We ran PBEsol+DMFT on a neutral vacancy on the vanadium sublattice (v_{V}) in V2W3N5 (P-6m2) (40-atom simulation cell) and found that its largest long-lived d-shell local moment in the paramagnetic state is 0.504 Bohr magnetons and its largest equal-time local magnetic moment of any d shell is 1.756 Bohr magnetons.
We ran PET-OMAD-S (machine-learned potential) on a neutral iridium antisite on the magnesium site (Ir_{Mg}) in MgNb2Ir3 (P4/mmm) (24-atom simulation cell, with respect to the elemental phases) and found that its ΔE_f is 1.35 eV.
We ran DFT-HSE06 on a neutral nickel antisite on the phosphorus site (Ni_{P}) in Ni2PO5 (Fddd) (32-atom simulation cell, with respect to the elemental phases) (remark: doubtful: it includes the strain energy of another functional's geometry) and found that its ΔE_f is 9.00 eV.
We ran DFT (LDA) on Sc2IrPt (P4/mmm) (remark: doubtful: it includes the strain energy of another functional's geometry) and found that its heat of formation is -1.14 eV atom⁻¹.
We ran PBEsol+D3(BJ) on the (11-20) face of BeZnTe2 (P3m1) (slab thickness = 6.2 Å) and found that its E_vac − E_CBM is 3.85 eV.
We ran SCAN+rVV10 on the (11-20) face of HfAuAl (P63/mmc) (slab thickness = 6.7 Å) and found that its WF is 4.82 eV.
We ran PET-OMAD-S+D3(BJ) (machine-learned potential) on Ga substituting for Ge (site 5 of 5) in GeC (P3m1) (1 in 15) and found that its substitution energy is 0.85 eV.
When Na2LaSbTe2S2 (P2/m) is calculated with DFT-PBEsol, the volume per atom is 28.5 Å^3/atom.